compound	symmetry	case	theory	remark	result
monoclinic hafnium dioxide	No. 14	tantalum incorporated on the hafnium sublattice adjacent to a hydrogen interstitial (Ta_Hf–H_i), charge +1, spin 1/2, about C1 symmetry, nucleus: H with 1 O at 0.98 Å and 1 Ta at 2.35 Å, part of the defect, 2.35 Å from the atom with the most spin	DFT-HSE06	this charge is never the stable one	principal ¹H hyperfine value (smallest in size) 14.8 MHz; principal ¹H hyperfine value (middle in size) 15.7 MHz; principal ¹H hyperfine value (largest in size) 29.9 MHz
hydroxylated α-cristobalite SiO2(101) (single silanols, 4.9 OH/nm²)	-	band of the rock of CH3 bonded to two Al (the lower in wavenumber of 2 such; one mode per cell) at the reacting site after the step O-SiMe3* + Al2Me6 → O-Al2Me5* + SiMe4 (earlier: SiMe3(NMe2) binds at O-H and loses NMe2 as HNMe2), 1.6 nm² cell	r2SCAN+rVV10	the product may have lower forms	share of the named motion in the band 73 %